Computed values

| Crystal | Symmetry | Method | Remark | Result |
|---|---|---|---|---|
| Hf2MoSb | P4/mmm | DFT (PBEsol) | - | directionally averaged resistivity–mean free path product 11.32 10⁻¹⁶ Ω m²; basal-plane ρλ 13.16 10⁻¹⁶ Ω m²; c-axis resistivity–mean free path product 8.844 10⁻¹⁶ Ω m²; polycrystalline Poisson's ratio ν (Hill average) 0.307; polycrystalline longitudinal sound velocity 4.380 km/s; transverse elastic wave velocity in the polycrystal 2.312 km/s |
| CaHfPt2Sn | I-4m2 | HSE06 hybrid DFT | - | E_form -0.93 eV atom⁻¹ |
| TaTi3CN3 | P4/mmm, no. 123 | r2SCAN meta-GGA | - | volume 9.9 Å³/atom |
| PbGe3Se2Te2 | Cm, no. 8 | DFT-LDA | doubtful: it includes the strain energy of another functional's geometry | E_form -0.21 eV atom⁻¹ |